Simulation summary

At the optB86b-vdW level, rhombohedral Zr3TiS8 (R-3m) (at 2 GPa) shows a computed smallest valence-to-conduction band gap at the same k-point of 0.232 eV.
At the HISS level, tetragonal Cu4Ag4Ge (I4/mmm) shows a volume of 15.2 A^3/atom.
According to r2SCAN meta-GGA, orthorhombic MoPd2Ir (Cmcm) has a density of states within about 0.4 eV of the Fermi energy of 0.779 states/eV per atom, a highest phonon frequency at q = 0 for the cell used in the calculation of 230.3 cm-1 and a formation energy referenced to the P63/mmc phases of MoIr3 and MoPd3 of 46.24 meV atom⁻¹.
According to PET-OMat-S (machine-learned potential), orthorhombic Ba3CaSn2Bi2 (Fmmm) has an enthalpy of formation of -0.62 eV per atom.
At the r2SCAN meta-GGA level, monoclinic Sc2SbAsSe6 (Pm) shows an aggregate compressional wave velocity VP of 3.116 km/s, a polycrystalline transverse sound velocity of 1.731 km/s and a ΘD (elastic) of 192.9 K.
At the DSH level, orthorhombic K2TlCl3 (Immm) (+1.5% biaxial strain in the (100) plane) shows a computed band gap of 6.59 eV.
At the PBEsol+D3 level, cubic AgSnSb (F-43m) shows a computed band gap of 0.00 eV.
At the GGA-PBEsol level, tetragonal Cs2AsBr5 (I4mm) shows a C33 of 16.37 GPa, a C44 of 7.52 GPa, an isotropic Poisson ratio (VRH) of 0.262, an aggregate compressional wave velocity VP of 2.092 km/s, a polycrystalline transverse sound velocity of 1.188 km/s and a ΘD (elastic) of 116.6 K.
According to GGA-PBEsol, orthorhombic Al3NPAs (Imm2) has a GH of 50.52 GPa, a Young's modulus (Voigt–Reuss–Hill average) of 130.0 GPa, an isotropic Poisson ratio (VRH) of 0.287, a hardness (Vickers, empirical estimate) of 7.628 GPa and an aggregate compressional wave velocity VP of 7.194 km/s.
According to DFT-LDA, InBiO4 (Cmmm) (+1.5% biaxial strain in the (001) plane) has an elastic strain energy of 3.811 meV atom⁻¹ and a mean biaxial stress (tension positive) of 3.353 GPa.
According to HSE06 hybrid DFT, tetragonal MnCoSi4 (P4/mmm) (remark: without LO-TO splitting) has a top zone-centre optical mode of 525 cm-1.
At the r2SCAN meta-GGA level, rhombohedral AlBNAs (R3m) (-2% biaxial strain in the (11-20) plane) shows a computed band gap of 0.42 eV.
At the r2SCAN meta-GGA level, tetragonal NbWV2Ge2 (P4mm) shows a theoretical density of 9.748 g/cm^3, a mean nearest-neighbour distance of 2.566 angstrom, an a of 3.574 angstrom, a c-axis lattice parameter of 6.988 angstrom and an average distance from the Nb site to its 5 nearest neighbors of 2.625 angstrom.
According to r2SCAN meta-GGA, cubic Mn2CoAl (F-43m) (-1.5% biaxial strain in the (110) plane) has a computed band gap of 0.00 eV.
According to r2SCAN meta-GGA, trigonal CaScCu2Ge2 (P-3m1) has a theoretical density of 5.434 g/cm^3, a mean nearest-neighbour distance of 2.617 angstrom, an a of 4.210 angstrom, a c-axis lattice parameter of 7.114 angstrom and an average distance from the Ge site to its 10 nearest neighbors of 2.832 angstrom.
According to r2SCAN meta-GGA, Cs2CdS2 (Ibam) (+1.6% biaxial strain in the (010) plane, other dimensions held) has an elastic strain energy of 2.767 meV atom⁻¹ and a mean biaxial stress (tension positive) of 0.751 GPa.